Computed values

DFT (r2SCAN) gives tetragonal intermetallic RhSn₄ [I4₁/acd] an energy of formation of -0.20 eV per atom. hybrid DFT (HSE06) gives rhombohedral LiSc₂SbO₆ [R3] a calculated band gap of 5.65 eV. DFT (r2SCAN) predicts that cubic intermetallic MgTiPtGa [F4̄3m] has a shear modulus of 32.5 GPa, a Young's modulus of 90.0 GPa, a Poisson ratio of 0.39, a density of 8.79 g/cm³, a hydrostatic bulk modulus of 132 GPa and a universal anisotropy index of 8.5. DFT (r2SCAN) predicts that ZrCu4Ga [F-43m] has a reflectance (450 nm) of 62 %, a reflectance (550 nm) of 71 %, a reflectance (633 nm) of 72 % and a reflectance (650 nm) of 72 %. r²SCAN+rVV10 predicts that tetragonal potassium gadolinium selenide (KGdSe₄) [P4/nbm] has a mean electron mass of 0.55 electron masses. DFT (r2SCAN) predicts that La3GaSn6 [Cmmm] has a width of hyperbolic range of 0.00 eV and a mean interband ε2 from 800 to 2500 nm of 46. DFT (r2SCAN) gives tetragonal intermetallic Zr₂CoAg [P4/mmm] a quadrupole coupling size (Co) of 4.17 MHz, a highest NQR line (Co) of 0.894 MHz, a field gradient Vzz (Ag) of -1.70 ×10²¹ V/m² and a field gradient's asymmetry (Ag) of 0.01. DFT (r2SCAN) predicts that CsCl-type AgCd has a wavelength (dip in reflectance) of 620 nm and a reflectance (dip in reflectance) of 55 %. r²SCAN+rVV10 gives LiSeBr4 [P-1] a mean electron mass of 0.53 electron masses. DFT (r2SCAN) predicts that HfZrFeRu [F-43m] has a wavelength (dip in reflectance) of 660 nm and a reflectance (dip in reflectance) of 48 %. r²SCAN+rVV10 gives tetragonal lanthanum iridium sulfide (La₅IrS₄) [I4/m] a nearest neighbours (La–Ir) of 2.86 Å and a nearest neighbours (La–S) of 2.93 Å. r²SCAN+rVV10 predicts that orthorhombic NaHI₂ [Pnma] has an energy of formation of -0.70 eV per atom. r²SCAN+rVV10 predicts that FrCuPaS3 [Cmcm] has an electron mass (along a) of 3.8 m_e, an electron mass (along c) of 9.8 m_e and an electron mass (along b) of 27 m_e. r²SCAN+rVV10 predicts that triclinic C₁₀H₇BrN₂O₂ [P1̄] has an elastic constant (C11) of 24.7 GPa, an elastic constant (C12) of 13.0 GPa, an elastic constant (C13) of 9.5 GPa, an elastic constant (C22) of 16.2 GPa, an elastic constant (C23) of 6.3 GPa and an elastic constant (C33) of 20.2 GPa. DFT (r2SCAN) gives Zr3Rh2 [P4/mmm] a mean Bader charge (Zr) of 1.09 e and a mean Bader charge (Rh) of -1.61 e. DFT (r2SCAN) gives cubic barium copper arsenide (BaCu₃As₃) [Pm3̄n] (remark: metallic, and in good metals electrons carry most of the heat) a bulk over shear modulus of 4.63, a longitudinal sound speed of 3.93 km/s, a transverse sound speed of 1.61 km/s, a mean sound speed of 1.82 km/s, a Debye temperature of 196 K and a minimum lattice thermal conductivity of 0.52 W/(m K).